{"compound": "VO2(R)", "system": "(100) facet, 9.2 Å film", "method": "DFT (PBE)", "average nearest-neighbor distance ⟨dNN⟩ [angstrom]": 1.840, "slab thickness d between the centres of the outermost atoms [angstrom]": 8.836, "shortest interatomic distance d_min [angstrom]": 1.754}
{"compound": "Ga2Al2AsP3", "space_group": "Fmm2", "method": "DFT (r2SCAN)", "crystallographic density Dx [g/cm^3]": 3.573, "average nearest-neighbor distance ⟨dNN⟩ [angstrom]": 2.377, "lattice parameter along the a axis [angstrom]": 7.804, "lattice parameter b [angstrom]": 7.805, "cell parameter along the c axis [angstrom]": 11.03, "average distance from As to its 4 nearest neighbors [angstrom]": 2.439}
{"compound": "Hf3Zr2Se10", "space_group": "P-3m1", "system": "neutral H_i defect, 45-atom cell, from the pure elements", "method": "PBE+D3(BJ)", "defect formation enthalpy ΔHf [eV]": 1.00}
{"compound": "Al2AsSb", "space_group": "P-4m2", "system": "(100) facet, 10.6 Å film", "method": "DFT (PBE)", "calculated minimum direct band gap [eV]": 1.023}
{"compound": "Si3Ge3N8", "space_group": "R-3m", "method": "PBE+D3(BJ)", "electron effective mass [m_0]": 0.36}
{"compound": "Li2AgSn", "space_group": "F-43m", "system": "(110) facet, 4.7 Å film", "method": "DFT (PBEsol)", "remark": "doubtful: it includes the strain energy of another functional's geometry", "surface energy σ [J/m²]": 0.73}
{"compound": "Hf3ZrO8", "space_group": "Pmm2", "system": "neutral Zr_Hf defect (site 1 of 2), 24-atom cell, from the pure elements", "method": "DFT (PBEsol)", "remark": "doubtful: it includes the strain energy of another functional's geometry", "defect formation enthalpy ΔHf [eV]": -0.03}
{"compound": "Ga2S2Te", "space_group": "I41md", "system": "neutral Te_S defect, 30-atom cell, from the pure elements", "method": "DFT (PBEsol)", "defect formation enthalpy ΔHf [eV]": 0.95}